Computed values

compound & space group & system & functional & remark & result \\
\hline
RbBi2 & Fd-3m & +2% biaxial strain in the (001) plane & DFT-PBEsol & doubtful: the k-mesh, or the interpolation on it, may be too coarse & D(E) averaged from about 0.2 eV below to about 0.2 eV above E$_F$ 0.653 states/eV per atom \\
aluminum tantalate (AlTaO$_4$) & Cmc2$_1$ & shear strain of +4.5% between the [001] and [010] directions & DFT-r2SCAN & - & strain energy 8.031 meV/atom; tangential stress 4.781 GPa \\
CoCu & Pm$\bar{3}$m & - & DFT-PBE & - & magnetic moment per atom 0.75 μB per atom \\
cubic BaZrO3 & Pm-3m & +2.4% uniaxial strain along [001], other dimensions held & rigid-ion Morse (force field) & - & strain energy 9.008 meV/atom; uniaxial stress σ (positive in tension) 7.730 GPa \\
Si$_6$C$_5$Ge & P3m1 & - & SCAN & - & D(E) averaged from about 0.4 eV below to about 0.4 eV above E$_F$ 0.132 states/eV per atom \\
SiGe & Cm & ε$_{biax}$ = -0.8% in the (001) plane & DFT-PBE & - & longest Si–neighbour distance in the first coordination sphere 2.450 Å; strain component in the direction normal to (001) 0.311 % \\
cubic PbZrO3 & Pm-3m & - & B3LYP & - & computed minimum direct energy gap 3.936 eV \\
CuAu-ordered InGaSb$_2$ & P$\bar{4}$m2 & - & DFT-PBE & - & V/N 33.2 Å3/atom \\
MnFeNi$_2$ & Pmmm & ε$_{biax}$ = +1.5% in the (010) plane & MEAM (force field) & - & V/N 11.8 Å3/atom \\
LaLuAl$_2$O$_6$ & R32 & - & DFT-PBEsol & - & crystallographic density D$_x$ 7.462 g/cc; average nearest-neighbor distance 1.971 Å; unit-cell edge length a 5.285 Å; c lattice constant 12.80 Å; mean distance between the lutetium site and the 3 closest atoms 2.199 Å \\
Ta$_9$Re$_4$Co & P6$_3$/mmc & - & DFT-PBE & - & ΔH$_f$ -0.10 eV per atom \\
MgZrAgTl & F-43m & - & DFT (LDA) & - & total density of states (TDOS) at E$_F$ 0.405 states/eV per atom; mean magnitude of the group velocity on the Fermi surface 4.454 10⁵ m/s \\
YCuF$_2$Cl$_2$ & P4mm & - & PBE+D3(BJ) & - & effective mass of electrons 0.43 m₀ \\
Rh2Co3Al5 & P-6m2 & - & DFT-PBE & - & magnetic moment per atom 0.56 μB per atom \\
SnGeO4 & Cmmm & - & GW (G0W0@PBEsol) & - & computed minimum direct energy gap 2.126 eV \\
PtPdGeSi & Pmn2$_1$ & - & DFT-r2SCAN & doubtful: it includes the strain energy of another functional's geometry & ΔH$_f$ -0.53 eV per atom \\